[DFT-r2SCAN] D022 TaPd₃, at 300 K (remark: metallic, and in good metals electrons carry most of the heat; the lattice part leaves out scattering by electrons, so may be too high): carrier thermal conductivity at 300 K according to the Wiedemann–Franz law = 74 W m-1 K-1, κ_lat (a axis) = 11 W m-1 K-1, lattice thermal conductivity along [010] = 11 W m-1 K-1, c-axis phonon thermal conductivity kph = 9.5 W m-1 K-1
[DFT-r2SCAN] orthorhombic TaPt₃ [Pmmn], at 300 K (remark: metallic, and in good metals electrons carry most of the heat; the lattice part leaves out scattering by electrons, so may be too high): carrier thermal conductivity at 300 K according to the Wiedemann–Franz law = 22 W m-1 K-1, κ_lat (a axis) = 6.5 W m-1 K-1, lattice thermal conductivity along [010] = 6.7 W m-1 K-1, c-axis phonon thermal conductivity kph = 5.5 W m-1 K-1
[DFT-r2SCAN] cubic Ti₇SiN₈ [Fm3̄m], at 300 K (remark: metallic, and in good metals electrons carry most of the heat; the lattice part leaves out scattering by electrons, so may be too high): carrier thermal conductivity at 300 K according to the Wiedemann–Franz law = 21 W m-1 K-1, phonon thermal conductivity (κph) = 18 W m-1 K-1, isotope-pure lattice thermal conductivity (LTC) = 19 W m-1 K-1, lattice thermal conductivity at a grain size of 100 nm = 8.8 W m-1 K-1, lattice contribution to the thermal diffusivity = 5.6 mm²/s, ρc_v = 3.27 MJ/(m³ K), mode-heat-capacity-weighted average anharmonic linewidth as a percentage of frequency = 2.5
[DFT-r2SCAN] hcp Re, at 300 K (remark: metallic, and in good metals electrons carry most of the heat; the lattice part leaves out scattering by electrons, so may be too high): carrier thermal conductivity at 300 K according to the Wiedemann–Franz law = 49 W m-1 K-1, κ_lat (a axis) = 48 W m-1 K-1, lattice thermal conductivity along [010] = 48 W m-1 K-1, c-axis phonon thermal conductivity kph = 69 W m-1 K-1 [expt.: thermal conductivity 0.48 W/(cm K) (hcp, 293 K), thermal conductivity 47.9 W/(m K) (hcp, 300 K)]
[DFT-r2SCAN] tetragonal Ta₅Si₃, at 300 K (remark: metallic, and in good metals electrons carry most of the heat; the lattice part leaves out scattering by electrons, so may be too high): carrier thermal conductivity at 300 K according to the Wiedemann–Franz law = 9.9 W m-1 K-1, κ_lat (a axis) = 36 W m-1 K-1, lattice thermal conductivity along [010] = 36 W m-1 K-1, c-axis phonon thermal conductivity kph = 31 W m-1 K-1 [expt.: thermal conductivity 9.96 W/(m K) (293 K), thermal conductivity 9.965 W/(m K) (293 K)]
[DFT-r2SCAN] hexagonal Nb₃Se₄ [P6₃/m], at 300 K (remark: metallic, and in good metals electrons carry most of the heat; the lattice part leaves out scattering by electrons, so may be too high): carrier thermal conductivity at 300 K according to the Wiedemann–Franz law = 1.9 W m-1 K-1, κ_lat (a axis) = 3.0 W m-1 K-1, lattice thermal conductivity along [010] = 3.0 W m-1 K-1, c-axis phonon thermal conductivity kph = 8.3 W m-1 K-1
[DFT-r2SCAN] D1a WNi₄, at 300 K (remark: metallic, and in good metals electrons carry most of the heat; the lattice part leaves out scattering by electrons, so may be too high): carrier thermal conductivity at 300 K according to the Wiedemann–Franz law = 28 W m-1 K-1, κ_lat (a axis) = 11 W m-1 K-1, lattice thermal conductivity along [010] = 11 W m-1 K-1, c-axis phonon thermal conductivity kph = 12 W m-1 K-1
[DFT-r2SCAN] L10 MnIr [P4/mmm], at 300 K (remark: metallic, and in good metals electrons carry most of the heat; the lattice part leaves out scattering by electrons, so may be too high): PBEsol Wiedemann-Franz electronic thermal conductivity κel at 300 K = 78 W m-1 K-1, phonon thermal conductivity (κph) = 17 W m-1 K-1, isotope-pure lattice thermal conductivity (LTC) = 17 W m-1 K-1, lattice thermal conductivity at a grain size of 100 nm = 11 W m-1 K-1, lattice contribution to the thermal diffusivity = 6.1 mm²/s, ρc_v = 2.86 MJ/(m³ K), mode-heat-capacity-weighted average anharmonic linewidth as a percentage of frequency = 0.77
[DFT-r2SCAN] cubic ordered W₀.₅Mo₀.₅ [Fd3̄m], at 300 K (remark: metallic, and in good metals electrons carry most of the heat; the lattice part leaves out scattering by electrons, so may be too high): carrier thermal conductivity at 300 K according to the Wiedemann–Franz law = 120 W m-1 K-1, phonon thermal conductivity (κph) = 41 W m-1 K-1, isotope-pure lattice thermal conductivity (LTC) = 51 W m-1 K-1, lattice thermal conductivity at a grain size of 100 nm = 21 W m-1 K-1, lattice contribution to the thermal diffusivity = 17 mm²/s, ρc_v = 2.46 MJ/(m³ K), mode-heat-capacity-weighted average anharmonic linewidth as a percentage of frequency = 0.11
[DFT-r2SCAN] orthorhombic ordered TiGe₀.₅Si₁.₅ [Pmmn], at 300 K (remark: metallic, and in good metals electrons carry most of the heat; the lattice part leaves out scattering by electrons, so may be too high): carrier thermal conductivity at 300 K according to the Wiedemann–Franz law = 38 W m-1 K-1, phonon thermal conductivity (κph) = 19 W m-1 K-1, isotope-pure lattice thermal conductivity (LTC) = 21 W m-1 K-1, lattice thermal conductivity at a grain size of 100 nm = 13 W m-1 K-1, lattice contribution to the thermal diffusivity = 7.8 mm²/s, ρc_v = 2.46 MJ/(m³ K), mode-heat-capacity-weighted average anharmonic linewidth as a percentage of frequency = 0.63
[DFT-r2SCAN] orthorhombic YGe₂ [Cmmm], at 300 K (remark: metallic, and in good metals electrons carry most of the heat; the lattice part leaves out scattering by electrons, so may be too high): carrier thermal conductivity at 300 K according to the Wiedemann–Franz law = 13 W m-1 K-1, phonon thermal conductivity (κph) = 1.5 W m-1 K-1, isotope-pure lattice thermal conductivity (LTC) = 1.5 W m-1 K-1, lattice thermal conductivity at a grain size of 100 nm = 1.3 W m-1 K-1, lattice contribution to the thermal diffusivity = 0.80 mm²/s, ρc_v = 1.86 MJ/(m³ K), mode-heat-capacity-weighted average anharmonic linewidth as a percentage of frequency = 4.5
[r2SCAN+rVV10] trigonal PdTe₂ [P3̄m1], at 300 K (remark: metallic, and in good metals electrons carry most of the heat; the lattice part leaves out scattering by electrons, so may be too high): κe at 300 K (Wiedemann–Franz, r2SCAN) = 31 W m-1 K-1, κ_lat (a axis) = 8.5 W m-1 K-1, lattice thermal conductivity along [010] = 8.5 W m-1 K-1, c-axis phonon thermal conductivity kph = 4.0 W m-1 K-1
[DFT-r2SCAN] hcp Al [P6₃/mmc], at 300 K (remark: metallic, and in good metals electrons carry most of the heat; the lattice part leaves out scattering by electrons, so may be too high): carrier thermal conductivity at 300 K according to the Wiedemann–Franz law = 300 W m-1 K-1, phonon thermal conductivity (κph) = 11 W m-1 K-1, isotope-pure lattice thermal conductivity (LTC) = 11 W m-1 K-1, lattice thermal conductivity at a grain size of 100 nm = 9.7 W m-1 K-1, lattice contribution to the thermal diffusivity = 4.7 mm²/s, ρc_v = 2.34 MJ/(m³ K), mode-heat-capacity-weighted average anharmonic linewidth as a percentage of frequency = 2.5 [expt.: Al (Fm-3m): thermal conductivity 2.36 W/(cm K) (300 K)]
[DFT-r2SCAN] alpha-MoSi2 [I4/mmm], at 300 K (remark: metallic, and in good metals electrons carry most of the heat; the lattice part leaves out scattering by electrons, so may be too high): carrier thermal conductivity at 300 K according to the Wiedemann–Franz law = 50 W m-1 K-1, phonon thermal conductivity (κph) = 40 W m-1 K-1, isotope-pure lattice thermal conductivity (LTC) = 54 W m-1 K-1, lattice thermal conductivity at a grain size of 100 nm = 25 W m-1 K-1, lattice contribution to the thermal diffusivity = 15 mm²/s, ρc_v = 2.62 MJ/(m³ K), mode-heat-capacity-weighted average anharmonic linewidth as a percentage of frequency = 0.25 [expt.: thermal conductivity 0.485 W/(cm K) (tetragonal, 300 K)]
[DFT-r2SCAN] A15 Nb₃Ir, at 300 K (remark: metallic, and in good metals electrons carry most of the heat; the lattice part leaves out scattering by electrons, so may be too high): carrier thermal conductivity at 300 K according to the Wiedemann–Franz law = 24 W m-1 K-1, phonon thermal conductivity (κph) = 34 W m-1 K-1, isotope-pure lattice thermal conductivity (LTC) = 34 W m-1 K-1, lattice thermal conductivity at a grain size of 100 nm = 19 W m-1 K-1, lattice contribution to the thermal diffusivity = 15 mm²/s, ρc_v = 2.29 MJ/(m³ K), mode-heat-capacity-weighted average anharmonic linewidth as a percentage of frequency = 0.23
[DFT-r2SCAN] tetragonal YSi₃ [I4/mmm], at 300 K (remark: metallic, and in good metals electrons carry most of the heat; the lattice part leaves out scattering by electrons, so may be too high): carrier thermal conductivity at 300 K according to the Wiedemann–Franz law = 19 W m-1 K-1, phonon thermal conductivity (κph) = 3.3 W m-1 K-1, isotope-pure lattice thermal conductivity (LTC) = 3.4 W m-1 K-1, lattice thermal conductivity at a grain size of 100 nm = 2.5 W m-1 K-1, lattice contribution to the thermal diffusivity = 1.6 mm²/s, ρc_v = 2.12 MJ/(m³ K), mode-heat-capacity-weighted average anharmonic linewidth as a percentage of frequency = 2.2
[DFT-r2SCAN] D019 Ti₃In, at 300 K (remark: metallic, and in good metals electrons carry most of the heat; the lattice part leaves out scattering by electrons, so may be too high): carrier thermal conductivity at 300 K according to the Wiedemann–Franz law = 10 W m-1 K-1, phonon thermal conductivity (κph) = 9.1 W m-1 K-1, isotope-pure lattice thermal conductivity (LTC) = 9.4 W m-1 K-1, lattice thermal conductivity at a grain size of 100 nm = 6.5 W m-1 K-1, lattice contribution to the thermal diffusivity = 4.2 mm²/s, ρc_v = 2.16 MJ/(m³ K), mode-heat-capacity-weighted average anharmonic linewidth as a percentage of frequency = 0.67
[DFT-r2SCAN] orthorhombic RuN₂ [Pnnm], at 300 K (remark: metallic, and in good metals electrons carry most of the heat; the lattice part leaves out scattering by electrons, so may be too high): carrier thermal conductivity at 300 K according to the Wiedemann–Franz law = 23 W m-1 K-1, phonon thermal conductivity (κph) = 30 W m-1 K-1, isotope-pure lattice thermal conductivity (LTC) = 33 W m-1 K-1, lattice thermal conductivity at a grain size of 100 nm = 18 W m-1 K-1, lattice contribution to the thermal diffusivity = 9.8 mm²/s, ρc_v = 3.07 MJ/(m³ K), mode-heat-capacity-weighted average anharmonic linewidth as a percentage of frequency = 1.3
[r2SCAN+rVV10] 1T-SiTe₂, at 300 K (remark: metallic, and in good metals electrons carry most of the heat; the lattice part leaves out scattering by electrons, so may be too high): electron thermal conductivity at 300 K via the Wiedemann–Franz relation (PBEsol including spin–orbit interaction) = 11 W m-1 K-1, κ_lat (a axis) = 8.7 W m-1 K-1, lattice thermal conductivity along [010] = 8.7 W m-1 K-1, c-axis phonon thermal conductivity kph = 1.6 W m-1 K-1
[r2SCAN+rVV10] tetragonal Hf₃Te₂ [I4/mmm], at 300 K (remark: metallic, and in good metals electrons carry most of the heat; the lattice part leaves out scattering by electrons, so may be too high): κe at 300 K (Wiedemann–Franz, r2SCAN) = 12 W m-1 K-1, κ_lat (a axis) = 12 W m-1 K-1, lattice thermal conductivity along [010] = 12 W m-1 K-1, c-axis phonon thermal conductivity kph = 1.3 W m-1 K-1